First-principles data

| Compound | System | Functional | Force pulling the CuH back (at 13.99 fs) [eV/Å] | Force pulling the CuH back (at 29.39 fs) [eV/Å] | Force pulling the CuH back (at 44.79 fs) [eV/Å] | Force pulling the CuH back (at 62.39 fs) [eV/Å] | Force pulling the CuH back (at 82.19 fs) [eV/Å] | Force pulling the CuH back (at 110.79 fs) [eV/Å] |
|---|---|---|---|---|---|---|---|---|
| pristine Cu(111) after an uptake of 1.5 H atoms nm⁻² | recoil ejection of CuH from the surface, kick along the outward normal to the group CuH as a whole with ligands that it shared with its neighbours, which has 9 Cu-Cu and 2 H-Cu bonds to the surface and whose Cu lies 0.96 Å below the highest atom, 0.66 nm² cell at 0 K, one trajectory after a recoil of 4.856 eV | r2SCAN molecular dynamics | 1.20 | 1.05 | 1.95 | 1.45 | 1.47 | 0.79 |